Simulation summary

hybrid DFT (HSE06) run on interstitial H near the interface of orthorhombic Hf0.5Zr0.5O2(100) on amorphous Al2O3, 6.4 Å into the orthorhombic Hf0.5Zr0.5O2 from interface 1, bonded to 1 O at charge +1, bonded to 1 Hf + 2 Zr at charge -1 (remark: one site in one model; the H stays a proton, with its electrons on the stack's own atoms; this method missed its lab check) finished: one third of the trace of the 91Zr hyperfine tensor A, atom with the most spin, charge state 0 = 31.5 MHz
hybrid DFT (HSE06) run on H_i near the a-ZrO2/a-Al2O3 interface, depth of 4.2 Å in amorphous ZrO2 from interface 2, 1 O neighbor(s) in charge state +1, 2 Zr neighbor(s) in charge state -2 (remark: one site in one model; the H stays a proton, with its electrons on the stack's own atoms; this method missed its lab check) finished: one third of the trace of the 91Zr hyperfine tensor A, atom with the most spin, charge state 0 = 20.0 MHz